First-principles data

## orthorhombic Ba1 La2 Ru6 Sb6 (Fmmm)
PBEsol results
remark: doubtful: it relaxed to a cell whose proportions differ from the given one's by over 8%
density of states within about 0.4 eV of the Fermi energy: 0.534 states/eV per atom
ΔE_mix vs. I4/mmm BaRu2Sb2 and I4/mmm LaRu2Sb2: 13.73 meV per atom

## tetragonal Ge2 Mg1 Sc2 (P4/mbm)
r²SCAN results
formation energy from the elements: -0.79 eV atom⁻¹

## trigonal Ag2 Cl6 Hf1 (P-31m), sheet, 2 monolayers
mTASK results
electron affinity χ: 3.20 eV

## orthorhombic As1 Mg1 Pd2(001) surface (Cmcm), d_slab = 7.2 Å
PBEsol results
density of states within about 0.2 eV of the Fermi energy: 0.608 states/eV per atom

## orthorhombic Al1 Au2 Pd3 (Cmmm), Zn_{Pd} (13-fold site), x_Zn = 5.56%
r²SCAN results
lattice constant a: 4.125 angstrom
b-axis length: 12.26 angstrom
lattice parameter c: 7.370 angstrom
mean dopant-site bond length (CN = 13): 2.865 angstrom
ΔV_atom/V_atom: 0.040 %

## monoclinic Hf4 N7 Zr3 (C2/m), neutral V_{Zr} (site 1 of 2), 42 atoms per supercell, pure elements as reference
PET-OMAD-S (machine-learned potential) results
formation energy: 2.95 eV

## tetragonal F1 P1 Ru1 Sr1(100) surface (P4/nmm), d_slab = 10.0 Å
PBEsol results
surface energy per unit area: 1.35 J m-2

## BaPbHf2O6 (Amm2), Zr substituting for Hf, 1 in 6
r²SCAN+rVV10 results
remark: doubtful: it includes the strain energy of another functional's geometry
substitution energy: 0.27 eV

## SrCaCr2O8 (I-4m2), (100) surface, 11.1 Å film
PBEsol results
calculated minimum direct band gap: 2.472 eV

## tetragonal Al2 La1 Sc1 (P4/mmm)
PBEsol results
calculated band gap: 0.00 eV

## spinel zinc gallate (Fd-3m), Nb_{Zn}, on 1 of 4 sublattice sites
r²SCAN results
lattice constant a: 8.441 angstrom
mean dopant-site bond length (CN = 4): 2.046 angstrom
ΔV_atom/V_atom: 4.130 %

## orthorhombic Bi1 In1 Mg2 (Pmmn)
vdW-DF3-opt1 results
remark: doubtful: it includes the strain energy of another functional's geometry
formation energy from the elements: -0.10 eV atom⁻¹

## tetragonal ordered Hg0.2Zn0.8S (I-4)
DD-r²SCANH results
calculated largest E_g near the Fermi energy: 2.980 eV
calculated energy separation between the highest filled and lowest empty states: 2.980 eV

## kutnahorite (CaMnC2O6), Bi_{Mn}, on 1 of 4 sublattice sites
BEEF-vdW results
calculated largest E_g near the Fermi energy: 1.829 eV
calculated energy separation between the highest filled and lowest empty states: 0.000 eV

## hexagonal Fe3 Ir1 Sc2 (P6_3/mmc), Cr_{Fe}, on 1 of 18 sublattice sites
r²SCAN results
remark: doubtful
lattice constant a: 4.976 angstrom
lattice parameter c: 8.429 angstrom
mean dopant-site bond length (CN = 12): 2.764 angstrom
ΔV_atom/V_atom: 0.820 %

## trigonal ordered Ba0.5Sr0.5PtGa (P-3m1), La_{Ba}, on 1 of 4 sublattice sites
SOGGA results
density of states within about 0.4 eV of the Fermi energy: 0.637 states/eV per atom